DFT results

Task: estimate the r2SCAN+rVV10 result for N2O adsorbed on bare Si0.5Ge0.5(100), with buckled dimers (p(2×2)) (coverage 0.82 per nm², intact) (remark: one random arrangement of the alloy; at best metastable, as a reacted form is lower in r2SCAN+rVV10).
Answer: surface deformation energy 0.13 eV, distortion energy of the adsorbate, E_dist,ads 0.01 eV, E_int between the deformed adsorbate and surface -0.46 eV, non-local van der Waals contribution to the adsorption energy -0.13 eV, ΔZPE_ads 0.02 eV and harmonic wavenumber of the highest-frequency adsorbate mode 2373 cm^-1